Computed values

According to r²SCAN+rVV10, one ruthenium atom on a suspended hexagonal BN single layer with a four-atom nanopore centred on a missing B site, its three neighbours also missing (remark: this method missed its lab check) has a maximum binding energy over all sites, relative to the free atom (positive = bound) of 4.33 eV, an energy relative to bulk Ru at its deepest site of 2.34 eV and an energy at the global minimum site vs. adatom on the pristine sheet of -3.45 eV.
At the rev-vdW-DF2 on r²SCAN+rVV10 geometries level, one Rh atom on unsupported monolayer h-BN with a hole formed by removing one N and its three neighbours, its 6 rim atoms replaced with O (remark: the same calculation in r2SCAN+rVV10 missed its lab check) shows a maximum binding energy over all sites, relative to the free atom (positive = bound) of 1.11 eV, a ΔE_TS for atom permeation, referenced to the gas-phase atom of -0.72 eV, an energy at the global minimum site vs. adatom on the pristine sheet of 0.22 eV and a transition-state energy for passing through the sheet, relative to an adatom on the pristine sheet of 0.61 eV.
According to r²SCAN, the Mn_Cu-C_i pair in Cu (copper) in Fm-3m (108-site supercell, 4.05 Å apart, sharing 1 host neighbour, C beside 6 Cu) (remark: not checked against measurements) has a binding energy (positive for attraction) of -0.001 eV.
According to RPBE on r²SCAN+rVV10 geometries, single-atom Ti on a free-standing graphene monolayer with a C divacancy (remark: the same calculation in r2SCAN+rVV10 missed its lab check) has a maximum binding energy over all sites, relative to the free atom (positive = bound) of 6.11 eV, a ΔE_TS for atom permeation, referenced to the gas-phase atom of -4.86 eV, an energy at the global minimum site vs. adatom on the pristine sheet of -4.98 eV and a transition-state energy for passing through the sheet, relative to an adatom on the pristine sheet of -3.73 eV.
According to RPBE on rescaled r²SCAN geometries, the H-N interstitial pair in Ta (tantalum metal) in Im-3m (108-site supercell, 2.13 Å apart, sharing 3 host neighbours, H beside 4 Ta, N beside 6 Ta) (remark: not checked against measurements) has a binding energy (positive for attraction) of -0.458 eV.
According to rev-vdW-DF2 on r²SCAN+rVV10 geometries, one V atom on free-standing monolayer 1H-MoS2 with two S vacancies, one in each face and as close as they can be (remark: the same calculation in r2SCAN+rVV10 missed its lab check) has a maximum binding energy over all sites, relative to the free atom (positive = bound) of 4.11 eV, a ΔE_TS for atom permeation, referenced to the gas-phase atom of -1.78 eV, an energy at the global minimum site vs. adatom on the pristine sheet of -1.46 eV and a transition-state energy for passing through the sheet, relative to an adatom on the pristine sheet of 0.88 eV.
At the r²SCAN+rVV10 level, one Zn atom on free-standing graphene with a six-atom hole (one ring) whose 6 rim atoms are replaced by O (remark: this method missed its lab check) shows a maximum binding energy over all sites, relative to the free atom (positive = bound) of 0.16 eV, a ΔE_TS for atom permeation, referenced to the gas-phase atom of 0.29 eV, an energy relative to bulk Zn at its deepest site of 1.52 eV, an energy relative to bulk Zn at the transition state for passing through of 1.97 eV, an energy at the global minimum site vs. adatom on the pristine sheet of -0.02 eV and a transition-state energy for passing through the sheet, relative to an adatom on the pristine sheet of 0.43 eV.
According to rev-vdW-DF2 on r²SCAN+rVV10 geometries, lone calcium adatom on suspended monolayer 1H-WSe2 with a tungsten monovacancy (remark: the same calculation in r2SCAN+rVV10 missed its lab check) has a maximum binding energy over all sites, relative to the free atom (positive = bound) of 5.48 eV, a ΔE_TS for atom permeation, referenced to the gas-phase atom of -3.04 eV, an energy at the global minimum site vs. adatom on the pristine sheet of -4.83 eV and a transition-state energy for passing through the sheet, relative to an adatom on the pristine sheet of -2.40 eV.